{"formula": "Ca5Si2N6", "sg": "C2/m", "xc": "r2SCAN+rVV10", "formation energy [eV/atom]": -1.40}
{"formula": "Hf3ZrO (hafnium zirconium oxide)", "sg": "Cm", "xc": "r2SCAN meta-GGA", "formation energy [eV/atom]": -1.14}
{"formula": "Ru3Si (ruthenium silicide)", "sg": "P4/mmm", "xc": "r2SCAN meta-GGA", "formation energy [eV/atom]": -0.25}
{"formula": "La3NdGa4O12 (lanthanum neodymium gallium oxide)", "sg": "Pm", "xc": "HSE06 hybrid DFT", "formation energy [eV/atom]": -2.79}
{"formula": "NaCu23Ta8Se32 (sodium copper tantalum selenide)", "sg": "P-42m", "xc": "r2SCANh", "formation energy [eV/atom]": -0.67}
{"formula": "intermetallic TaAuBe", "sg": "Cmcm", "xc": "r2SCAN meta-GGA", "formation energy [eV/atom]": -0.27}
{"formula": "TiAl3-type Pd3Tl", "xc": "r2SCAN meta-GGA", "formation energy [eV/atom]": -0.24}
{"formula": "AuScO2", "sg": "R-3m", "xc": "r2SCAN meta-GGA", "formation energy [eV/atom]": -2.43}
{"formula": "Al8Hf24N15 (aluminum hafnium nitride)", "sg": "P3m1", "case": "treated as non-magnetic", "xc": "r2SCAN meta-GGA", "formation energy [eV/atom]": -1.36}
{"formula": "orthorhombic copper germanide", "xc": "r2SCAN meta-GGA", "formation energy [eV/atom]": 0.01}
{"formula": "Cu24Ti4Mo3ReSe32", "sg": "I-42m", "xc": "r2SCAN meta-GGA", "formation energy [eV/atom]": -0.52}
{"formula": "Cs7Fe4F15 (cesium iron fluoride)", "sg": "P2_1/c", "xc": "r2SCAN+U", "formation energy [eV/atom]": -2.81}
{"formula": "intermetallic Mg3Ag2Hg", "sg": "P4/mmm", "xc": "r2SCAN+rVV10", "formation energy [eV/atom]": -0.21}
{"formula": "UCo3Si2 (uranium cobalt silicide)", "sg": "C2/m", "xc": "r2SCAN+rVV10", "formation energy [eV/atom]": -0.45}
{"formula": "YAg16Ga8Al7Te32", "sg": "I-4", "xc": "r2SCAN+rVV10", "formation energy [eV/atom]": -0.37}
{"formula": "TlCl (thallium chloride)", "sg": "Cmcm", "measured": "TlCl (cubic, Pm-3m): formation enthalpy = -204 kJ/mol, or -1.06 eV/atom (298 K)", "xc": "optB86b-vdW", "formation energy [eV/atom]": -1.13}
{"formula": "intermetallic Sc3Cu2Ga", "sg": "P-3m1", "xc": "r2SCAN+rVV10", "formation energy [eV/atom]": -0.42}
{"formula": "BiCu3Te3 (bismuth copper telluride)", "sg": "R-3", "xc": "r2SCAN+rVV10", "formation energy [eV/atom]": -0.05}
{"formula": "BiTa3O9 (bismuth tantalum oxide)", "sg": "P2_1/m", "xc": "r2SCAN meta-GGA", "formation energy [eV/atom]": -2.78}
{"formula": "intermetallic Mg5Hf3", "sg": "P-6m2", "xc": "r2SCAN meta-GGA", "formation energy [eV/atom]": 0.02}
{"formula": "intermetallic Co7Pd24Pb", "sg": "Pm-3m", "xc": "r2SCAN meta-GGA", "formation energy [eV/atom]": -0.02}
{"formula": "cubic Laves phase LaOs2", "xc": "r2SCAN+rVV10", "formation energy [eV/atom]": -0.01}
{"formula": "intermetallic BaOsGa3", "sg": "Pm-3m", "xc": "r2SCAN meta-GGA", "formation energy [eV/atom]": -0.47}
{"formula": "Cr (chromium)", "sg": "Im-3m", "case": "treated as non-magnetic", "xc": "r2SCAN meta-GGA", "formation energy [eV/atom]": 0.26}
{"formula": "LiBaSb", "sg": "Pnma", "xc": "r2SCAN meta-GGA", "formation energy [eV/atom]": -1.14}
{"formula": "intermetallic ScRh4Cd3", "sg": "I4/mmm", "xc": "r2SCAN meta-GGA", "formation energy [eV/atom]": -0.41}
{"formula": "FeB2", "sg": "Pnma", "xc": "r2SCAN meta-GGA", "formation energy [eV/atom]": -0.14}
{"formula": "orthorhombic calcium hafnate", "measured": "formation enthalpy = -433 kcal/mol (298 K)", "xc": "r2SCAN+rVV10", "formation energy [eV/atom]": -3.71}
{"formula": "intermetallic Zr3Ga", "sg": "Pm-3m", "xc": "r2SCAN meta-GGA", "formation energy [eV/atom]": -0.35}
{"formula": "ZrGeTe4", "sg": "Cmc2_1", "xc": "r2SCAN+rVV10", "formation energy [eV/atom]": -0.60}
{"formula": "Cr2UO6 (chromium uranium oxide)", "sg": "P-31m", "xc": "r2SCAN+U", "formation energy [eV/atom]": -2.73}
{"formula": "ScZr", "sg": "P-6m2", "xc": "GGA-PBEsol", "formation energy [eV/atom]": 0.01}